Simulation summary

[LDA] Al₂Ni₃PdZr₂ in P3m1: theoretical band gap = 0.00 eV
[PBEsol] L-Mg₂NF, under 5 GPa: theoretical band gap = 2.35 eV
[HSE06] NbHfGe₂ in Imm2: theoretical band gap = 0.00 eV
[r2SCAN+rVV10] Mg₂GeS₄ in I-42m: theoretical band gap = 3.25 eV
[HSE06] CdPb₄STe₄ in R-3m, -1.6% biaxial strain parallel to (0001): theoretical band gap = 0.70 eV
[HSE06] ordered Hg₀.₂Zn₀.₈S in I-4, +1.6% (001) biaxial strain, out-of-plane dimension fixed: theoretical band gap = 2.43 eV
[HSE06] Ga₂AlAg₃O₆ in C2/m: theoretical band gap = 1.76 eV
[SG4] V₂CAl in R-3m, using the V₂CSn cell parameters: theoretical band gap = 0.00 eV; vs experimental value: unstrained V2CAl (MAX phase, P63/mmc): band gap 0 eV (a metal, no gap)